Simulation summary

Co on Si's site near the interface of pseudomorphic Si0.75Ge0.25 on Si(001), 2.1 Å from interface 1 on the Si₀.₇₅Ge₀.₂₅ side, site with 4 Si neighbors by HSE06 hybrid DFT (remark: one site in one model; this method missed its lab check) → isotropic Co-59 hyperfine coupling of the atom with the most spin (charge state 0) -203.9 MHz